Formula	Space group	Case	Functional	Remark	Result
titanium disilicide (TiSi₂)	Fddd	suspended (111)-oriented film, 1.24 nm in thickness,, with a the shortest axis and c the longest, 20 atomic layers, both faces Si-terminated and cut 0.28 Å above the next Si layer, with 4.4 O atoms/nm² adsorbed in an ordered layer on the top face, 300 K, current along [10-1]	DFT (r2SCAN)	not checked against measurements; partly reconstructed from the ideal cut	ballistic conductance per width 5.72 G₀/nm; ballistic conductance per cross-sectional area 0.357 ×10¹⁵ S/m²; ratio to the bulk's ballistic conductance per area 0.613; ratio to the bulk's conductivity (at the same constant relaxation time) 0.316
tantalum(IV) carbide (TaC)	Fm-3m	suspended (100)-oriented film, 0.45 nm in thickness,, 2 atomic layers, 300 K, current along [011]	PBEsol on rescaled r2SCAN geometries	not checked against measurements	ballistic conductance per width 6.26 G₀/nm; ballistic conductance per cross-sectional area 1.09 ×10¹⁵ S/m²; ratio to the bulk's ballistic conductance per area 1.01; ratio to the bulk's conductivity (at the same constant relaxation time) 0.812
HfSi2	Cmcm	free-standing 1.82 nm thick (001) film, 10 atomic layers, 300 K, current along [100]	RPBE on rescaled r2SCAN geometries	not checked against measurements	ballistic conductance per width (Fermi level shifted by -0.2 eV) 7.60 G₀/nm; ballistic conductance per width (Fermi level shifted by -0.1 eV) 7.30 G₀/nm; ballistic conductance per width (Fermi level shifted by +0.1 eV) 5.09 G₀/nm; ballistic conductance per width (Fermi level shifted by +0.2 eV) 4.07 G₀/nm
tantalum(III) nitride (TaN)	Fm-3m	suspended (100)-oriented film, 3.08 nm in thickness,, 14 atomic layers, 300 K, current along [011]	PBEsol + non-self-consistent spin-orbit coupling on rescaled r2SCAN geometries	not checked against measurements; partly reconstructed from the ideal cut	ballistic conductance per width 55.4 G₀/nm; ballistic conductance per cross-sectional area 1.40 ×10¹⁵ S/m²; ratio to the bulk's ballistic conductance per area 0.890; ratio to the bulk's conductivity (at the same constant relaxation time) 0.746
Al₃Pt₂	P-3m1	suspended (01-12)-oriented film, 1.06 nm in thickness,, 15 atomic layers, 300 K, current along [01-1-1]	RPBE on rescaled r2SCAN geometries	not checked against measurements	ballistic conductance per width 3.12 G₀/nm; ballistic conductance per cross-sectional area 0.226 ×10¹⁵ S/m²; ratio to the bulk's ballistic conductance per area 0.520; ratio to the bulk's conductivity (at the same constant relaxation time) 0.235
tantalum heminitride (Ta₂N)	P-3m1	suspended (01-11)-oriented film, 0.47 nm in thickness,, 6 atomic layers, both faces Ta-terminated and cut 0.18 Å above the next N layer, 300 K, current along [2-1-10]	RPBE on rescaled r2SCAN geometries	not checked against measurements	ballistic conductance per width (Fermi level shifted by -0.2 eV) 2.60 G₀/nm; ballistic conductance per width (Fermi level shifted by -0.1 eV) 2.92 G₀/nm; ballistic conductance per width (Fermi level shifted by +0.1 eV) 4.05 G₀/nm; ballistic conductance per width (Fermi level shifted by +0.2 eV) 4.50 G₀/nm
Nb3Al	Pm-3n	free-standing 0.72 nm thick (100) film, 5 atomic layers, both faces Al/Nb-terminated, 300 K, current along the less conductive in-plane <100> axis	PBEsol on rescaled r2SCAN geometries	not checked against measurements; functionals differ widely on its moments	ballistic conductance per width (Fermi level shifted by -0.2 eV) 6.15 G₀/nm; ballistic conductance per width (Fermi level shifted by -0.1 eV) 6.40 G₀/nm; ballistic conductance per width (Fermi level shifted by +0.1 eV) 3.54 G₀/nm; ballistic conductance per width (Fermi level shifted by +0.2 eV) 4.23 G₀/nm
copper (Cu)	Fm-3m	suspended (100)-oriented film, 1.07 nm in thickness,, 6 atomic layers, with 7.8 N atoms/nm² adsorbed in an ordered layer on the top face, 300 K, current along [011]	DFT (r2SCAN)	not checked against measurements; the adsorbed layer is unstable against desorbing as molecules	ballistic conductance per width 9.55 G₀/nm; ballistic conductance per cross-sectional area 0.690 ×10¹⁵ S/m²; ratio to the bulk's ballistic conductance per area 0.587; ratio to the bulk's conductivity (at the same constant relaxation time) 0.469; ratio to the clean film's ballistic conductance (along the same crystal direction) 0.605
platinum dialuminide (PtAl₂)	Fm-3m	suspended (110)-oriented film, 2.92 nm in thickness,, 14 atomic layers, 300 K, current along [001]	PBEsol on rescaled r2SCAN geometries	not checked against measurements	ballistic conductance per width 26.0 G₀/nm; ballistic conductance per cross-sectional area 0.690 ×10¹⁵ S/m²; ratio to the bulk's ballistic conductance per area 0.749; ratio to the bulk's conductivity (at the same constant relaxation time) 0.544
copper dialuminide (CuAl₂)	I4/mcm	suspended (101)-oriented film, 1.12 nm in thickness,, 18 atomic layers, both faces Al-terminated and cut 0.34 Å above the next Cu layer, with 4.3 O atoms/nm² adsorbed in an ordered layer on the top face, 300 K, current along [1-1-1]	DFT (r2SCAN)	not checked against measurements	ballistic conductance per width (Fermi level shifted by -0.2 eV) 6.69 G₀/nm; ballistic conductance per width (Fermi level shifted by -0.1 eV) 6.61 G₀/nm; ballistic conductance per width (Fermi level shifted by +0.1 eV) 6.90 G₀/nm; ballistic conductance per width (Fermi level shifted by +0.2 eV) 6.17 G₀/nm
MoSi2	I4/mmm	free-standing 2.94 nm thick (110) film, 13 atomic layers, with 5.6 O atoms/nm² adsorbed in an ordered layer on the top face, 300 K, current along [1-10]	RPBE on rescaled r2SCAN geometries	not checked against measurements	ballistic conductance per width (Fermi level shifted by -0.2 eV) 6.37 G₀/nm; ballistic conductance per width (Fermi level shifted by -0.1 eV) 5.27 G₀/nm; ballistic conductance per width (Fermi level shifted by +0.1 eV) 8.57 G₀/nm; ballistic conductance per width (Fermi level shifted by +0.2 eV) 8.38 G₀/nm
molybdenum monophosphide (MoP)	P-6m2	suspended (0001)-oriented film, 3.02 nm in thickness,, 19 atomic layers, both faces Mo-terminated, with 5.5 O atoms/nm² adsorbed in an ordered layer on the top face, 300 K, current along [11-20]	PBEsol on rescaled r2SCAN geometries	not checked against measurements	ballistic conductance per width 21.9 G₀/nm; ballistic conductance per cross-sectional area 0.566 ×10¹⁵ S/m²; ratio to the bulk's ballistic conductance per area 0.902; ratio to the bulk's conductivity (at the same constant relaxation time) 0.623; ratio to the clean film's ballistic conductance (along the same crystal direction) 0.912
Ir	Fm-3m	free-standing 5.01 nm thick (100) film, 26 atomic layers, 300 K, current along [011]	PBEsol + non-self-consistent spin-orbit coupling on rescaled r2SCAN geometries	not checked against measurements	ballistic conductance per width 98.0 G₀/nm; ballistic conductance per cross-sectional area 1.52 ×10¹⁵ S/m²; ratio to the bulk's ballistic conductance per area 0.785; ratio to the bulk's conductivity (at the same constant relaxation time) 0.685
rhenium (Re)	P6₃/mmc	suspended (10-10)-oriented film, 1.91 nm in thickness,, 16 atomic layers, both faces Re-terminated and cut 0.80 Å above the next layer, 300 K, current along [0001]	DFT (r2SCAN)	not checked against measurements	ballistic conductance per width 25.8 G₀/nm; ballistic conductance per cross-sectional area 1.04 ×10¹⁵ S/m²; ratio to the bulk's ballistic conductance per area 0.691; ratio to the bulk's conductivity (at the same constant relaxation time) 0.480